Simulation summary

monoclinic SrY₂Si₃O₁₀ [P2₁/m], neutral Y vacancy (VY), yttrium chemical potential at its upper limit by r²SCAN -> formation energy 15.1 eV
IrSb [P63/mmc], neutral Sb vacancy, Sb-rich by r²SCAN (remark: ends as Ir on Sb's site, 4.8 Å from a vacancy of Ir) -> formation energy 1.6 eV